First-principles data

## stannite Cu2ZnGeS4 (I-42m)
HSE results
Nv*K* for holes (HSE06): 1.9
mh* in the lightest direction (HSE06): 0.75 m_0
mh* in the heaviest direction (HSE06): 0.75 m_0
minimum vertical separation between the two highest valence bands near the VBM (HSE06): 0.02 eV
assured valence-band Fermi surface complexity factor Nv*K* from HSE06: 1.9
assured hole density-of-states effective mass (HSE06): 1.14 m_0

## BaO4Tb2 (Pnma, orthorhombic)
r²SCAN results
remark: 4f moments left out
net magnetic moment μ: 0.0 μB/atom

## SbScTe3 (R3m, rhombohedral)
HSE results
calculated minimum direct band gap: 1.03 eV
calculated band gap including spin-orbit coupling: 0.42 eV

## La4Ga2O9 (P21/c)
G0W0@r²SCAN (with r²SCAN's spin-orbit coupling added) results
minimum vertical band gap from one-shot GW with spin-orbit coupling: 5.80 eV
calculated difference between the direct and fundamental band gaps (G0W0+SOC): 0.00 eV

## AgCa2Cu2 (Cmmm, orthorhombic), (010) facet
r²SCAN results
work function Φ: 3.5 eV

## Au6Rb3Se5Tl (P31m, trigonal)
G0W0@r²SCAN (with r²SCAN's spin-orbit coupling added) results
minimum vertical band gap from one-shot GW with spin-orbit coupling: 3.33 eV
calculated difference between the direct and fundamental band gaps (G0W0+SOC): 0.08 eV

## Cd16Hg15O32Pb (C2/m, monoclinic)
r²SCANh results
calculated band gap including spin-orbit coupling: 1.57 eV
crystal density: 9.46 g/cm^3
signed distance to the hull of all other phases (positive above): 31 meV/atom

## La2PbTe (R-3m, rhombohedral), (10-14) facet, slab: large
the study of adsorption in HSE06 (starting from r²SCAN+rVV10's structures) results
E_ads of CO (HSE06): -0.62 eV